Computed values

Calculations on a neutral Ga-on-Mn antisite in MnCo4Ga3 in Pmmm (32-atom cell, from the pure elements) with PET-OMat-S (machine-learned potential) yield a defect formation enthalpy ΔH_f of -0.41 eV.